Simulation summary

r2SCAN+rVV10 gives the reaction O-[C4H12NSi]* + Hf(NMe2)4 → O-Hf(NMe2)3* + [C4H12NSi]NMe2 (Hf(NMe2)4 = tetrakis(dimethylamido)hafnium) at a full inhibitor layer of bis(dimethylamino)dimethylsilane (bound by SiMe2(NMe2)2 + H* → SiC4H12N* + C2H7N; 2.1 per nm²), less one molecule per cell, on amorphous SiO2 with 4.1 OH per nm² (1.45 nm² cell) (remark: one patch of a glass that a learned potential made; the reference layer relaxed to a lower form; the slab has a lower form) a r‡(Si–N) for the reacting atoms of 2.23 Å, a r‡(Hf–O) for the reacting atoms of 2.98 Å, a r‡(Si–O) for the reacting atoms of 1.76 Å and a r‡(Hf–N) for the reacting atoms of 2.22 Å.